Simulation summary

* silicon (111) surface, initially bare with a (2×2) adatom and rest-atom structure, with 7.8 × 10¹⁴ H atoms/cm² adsorbed, removal of one surface atom as SiH4(g), A = 1.53 nm² per surface cell: RPBE//r²SCAN+rVV10 (remark: not checked against measurements; a rebuilt layer, which a real surface needn't reach; an upper bound) ΔE_rem (minimum over sites found, any ligands supplied by the surface) 2.92 eV
* aqueous equilibrium [ZnF3(H2O)2]⁻ ⇌ [ZnF3(OH)]²⁻ + H2O + H⁺: PBE0-D3(BJ)/SMD//B3LYP-D4 with no outer waters and a literature proton hydration energy (remark: the same calculation in ωB97M-V/SMD missed its lab check; the method's mean absolute error on like measurements is 4.1 log units) pKa value at 25 °C 11.4
* bixbyite In2O3 (space group Ia-3), N on O's site next to N on O's site, in its lowest form at each charge: HSE06 (remark: the supercell may bias an open shell's anisotropy; not checked against measurements) ΔE^f (q = +3, EF = Ev, hydrostatic, ΔV/V0 = -1.5%) 228 meV, ΔE^f (q = +3, EF = Ev, hydrostatic, ΔV/V0 = +1.5%) -229 meV, strain-induced change in formation energy of the defect in charge state +3 with the Fermi level at the valence band maximum, most favourable orientation, (001) biaxial strain of -2% 279 meV, strain-induced change in formation energy of the defect in charge state +3 with the Fermi level at the valence band maximum, most favourable orientation, (001) biaxial strain of +2% -314 meV, formation enthalpy change of the defect in charge state +3 with uniaxial loading along [110] to -1% strain, preferred orientation, Fermi energy at the valence-band edge 14 meV, formation enthalpy change of the defect in charge state +3 with uniaxial loading along [110] to +1% strain, preferred orientation, Fermi energy at the valence-band edge -64 meV
* SiH2(NEt2)2 adsorbed on hydroxylated hexagonal La2O3(0001), with 10.0 OH per nm², coverage 0.83 × 10¹⁴ cm⁻², molecular state: ωB97M-V//r²SCAN+rVV10 (remark: not checked against measurements; one of several forms of this termination; the surface is metastable, as it has a lower form; a bond of the surface opens) binding energy to the surface (negative if bound) -1.44 eV
* oxygen vacancy in 4:1:1 amorphous In-Ga-Zn oxide (In:Ga:Zn cation ratio), simulation cell of 174 atoms, sample ID 5, Fermi level at the conduction band bottom, energies vs. ½O2: DD-PBE0 (remark: a learned potential made the glass; not checked against measurements; corrected for the glass's own relaxation) lowest defect formation energy over all sites, charge state +2 2.28 eV
* O-site N dopant in amorphous InGaZnO (In/Ga/Zn = 1/3/2), EF = E_CBM, chemical potentials from ½N2 and ½O2, O site with bonds of 1.79 Å to Ga, 1.94 and 2.10 Å to Zn and 2.41 Å to In before substitution: HSE06 (remark: a learned potential made the glass; not checked against measurements, and a related check on crystals missed; a single hole may be bound too weakly; one site in one model) defect formation energy E^f[X^q] for q = 0 4.90 eV
* amorphous 3:1:1 indium-gallium-zinc oxide, O atom (bonded to 2 In and 1 Ga; 2.83 Å from the defect) at an O vacancy holding one H (charge +1; as H on metal; the missing O was bonded to 2 In, 1 Ga and 1 Zn; nearest metals Ga at 1.9 Å, In at 2.4 Å, In at 2.5 Å, Zn at 2.6 Å and In at 3.4 Å): HSE06 on r²SCAN geometries (remark: such values missed their lab check; a learned potential made the glass) ¹⁷O quadrupolar coupling constant C_Q 3.95 MHz
* isolated neutral He–Mn atom pair, pair energy minus the sum of the isolated-atom energies, lowest state found: scalar-relativistic ωB97M-V (remark: not checked against measurements) interatomic potential energy U(r) at r = 0.05 Å 10026.1 eV, interatomic potential energy U(r) at r = 0.07 Å 6346.1 eV, interatomic potential energy U(r) at r = 0.1 Å 3755.7 eV, interatomic potential energy U(r) at r = 0.125 Å 2649.7 eV, interatomic potential energy U(r) at r = 0.15 Å 1966.2 eV, interatomic potential energy U(r) at r = 0.2 Å 1179.8 eV
* bare (110) face of tungsten, reaction MoCl5 → MoCl5* (between the inhibitors) at a full inhibitor layer of ethanol (bound by EtOH → C2H5O* + ½ H2; 6.7 per nm²), less one molecule per cell,, surface cell area 1.48 nm², p = 10 Pa: transition-state theory on r²SCAN+rVV10 (remark: not checked against measurements; each molecule is taken to wait as the bound ion; from a constrained structure, not a true saddle; the adsorbed precursor is ionized, so this holds only at about one per cell; the inhibitors move aside, over an unknown barrier; the reference layer relaxed to a lower form; the top may be a constrained point on the way into the layer; with estimated vibrations) log10 of the net turnover frequency in s⁻¹ at 250 °C, neglecting competing reactions 3.5, log10 of the net turnover frequency in s⁻¹ at 400 °C, neglecting competing reactions 4.1, log10 of the net turnover frequency in s⁻¹ at 550 °C, neglecting competing reactions 4.0
* Al2O3(0001) (α phase, clean surface), ordered monolayer of the carboxylic acid C7H6O2 (R-COOH → RCOO* + H*, R = phenyl, H* on a surface anion), 2.56 molecules/nm², 1 per cell: optB88-vdW on rev-vdW-DF2 geometries (remark: not checked against measurements) monolayer formation energy per molecule from the uncoated substrate and the vapor (negative values favorable) -2.81 eV
* Ge(110) with a single hydrogen atom chemisorbed on each first-layer germanium atom, etch step (*Ge)(*GeH)2GeH + HF(g) → (*Ge)(*GeH)2GeF + H2(g) (HF replacing H), 1.36 nm² slab model: r²SCAN+rVV10 (remark: its k-points omit Γ, so the gap may be too wide) E_HOMO − E_vac of the slab before reaction -4.97 eV, lowest unoccupied level of the slab relative to the vacuum level before reaction -2.84 eV, top of the slab's occupied states relative to vacuum at the end of the step, with any evolved gas removed -5.18 eV
* Ca5Au4 (space group P2_1/c, #14), relaxed using the r2SCAN functional, c the shortest axis and b the longest: HSE06 + Boltzmann transport with a constant mean free path (remark: the same calculation in r2SCAN missed its lab check) 295 K ordinary Hall coeff. (low field, avg. over directions, − for electrons, + for holes) -0.951 ×10⁻¹⁰ m³/C
* IM2 along the aqueous-phase pathway for Si–N bond breaking by the OH⁻ anion in the Si(NHSiH3)2F-NHSiH3 cluster model of silicon nitride, 3 further explicit waters, etchant at 1 mol/L, associative path; at this point: adduct: B3LYP-D4/C-PCM Si–N distance to the leaving group 2.055 Å, silicon–oxygen distance in the new bond 1.653 Å, angle between the newly bound group and the leaving group at the reaction center 92 °
* the gas-phase reaction Y(iPr-fmd)3 + NH3 → Y(NH2)(iPr-fmd)2 + HiPr-fmd, iPr-fmd: N,N'-diisopropylformamidinato: PBE0-D3(BJ) (remark: not checked against measurements) enthalpy of reaction at 298 K 120.8 kJ/mol, ΔS of reaction at T = 298 K and p = 1 bar 94 J/(mol K)
* the reaction RuOF2* → RuOF* + F* on Ru(0001): harmonic transition-state theory on optB88-vdW//rev-vdW-DF2 (remark: the same calculation in rev-vdW-DF2 missed its lab check on barriers) log10 of the forward rate constant in s⁻¹ at 200 °C 11.0, log10 of the forward rate constant in s⁻¹ at 300 °C 11.4, log10 of the forward rate constant in s⁻¹ at 400 °C 11.6, log10 of the reverse rate constant in s⁻¹ at 300 °C, per site at unit coverages 9.0, log10 of the reactive sticking coefficient at 300 °C 0.0
* Ag_6/ML-MoS2 (ML = monolayer), lowest-energy flat-lying configuration: r²SCAN+rVV10 (remark: the flat form isn't level) shortest Ag-Ag bond length in the cluster 2.67 Å, nearest-neighbor distance to a surface S atom 2.52 Å, qB(cluster) 0.43 e, Σm_Hirshfeld over the cluster atoms (spin only) 0.0 μB, adhesion energy of the cluster to the support, without cluster relaxation energy (positive = attractive) 2.36 eV